Computed values

| Crystal | Symmetry | Case | Functional | Density of states within about 0.4 eV of the Fermi level [states/eV per atom] |
|---|---|---|---|---|
| Ge11 Si1 Sn4 | P3m1, trigonal | Bi substitutional on Sn (site 3 of 4), 1 out of 12 | r2SCAN+SOC | 0.179 |